Computed values

clean (110) surface of molybdenum, surface Mo atom (bonded to 10 Mo, and to C of the adsorbate; level with the adsorbate-free surface's top heavy atom; one of 2 alike) beside intact adsorbed RuCpEt(CO)2, coverage 0.89 per nm² | r2SCAN+rVV10 | shortest Mo–Mo bond 2.62 Å | max. Mo-Mo bond distance 3.25 Å | molybdenum–carbon bond distance to the adsorbate 2.05 Å